Q: What does PBEsol (partly with r2SCAN force constants) + T-matrix and Boltzmann transport give for a gallium-on-silicon substitution in 3C-silicon carbide [F-43m] (charge state -1, free-carrier scattering neglected, defect concentration 1 × 10²⁰ cm⁻³) (remark: the same calculation in r2SCAN missed its lab check on dopants that give free carriers; the defect's scattering is probably a little low)?
A: The mean phonon-defect scattering rate at 2 THz (force-constant perturbation only) is 0.010 ns⁻¹, the mean phonon-defect scattering rate at 3 THz (force-constant perturbation only) is 0.053 ns⁻¹, the mean phonon-defect scattering rate at 4 THz (force-constant perturbation only) is 0.23 ns⁻¹, the mean phonon-defect scattering rate at 6 THz (force-constant perturbation only) is 3.3 ns⁻¹, the mean phonon-defect scattering rate at 8 THz (force-constant perturbation only) is 29 ns⁻¹ and the mean phonon-defect scattering rate at 12 THz (force-constant perturbation only) is 25 ns⁻¹.